Simulation summary

compound  space group  functional  result  experimental value
B2 IrAl  Pm3̄m  PBEsol  density 13.61 g/cm^3; average nearest-neighbor distance ⟨dNN⟩ 2.590 angstrom; unit cell dimension a 2.991 angstrom; average Ir-site bond length (8 nearest neighbors) 2.590 angstrom  density = 13.709 g/cm³ (X-ray), a = 2.985 Å (B2)
In₃NO₃  R3̄m  PBE  density 6.824 g/cm^3; average nearest-neighbor distance ⟨dNN⟩ 2.144 angstrom; unit cell dimension a 6.503 angstrom; c-axis length 16.20 angstrom; mean distance between the In site and its first-shell neighbors 2.215 angstrom  -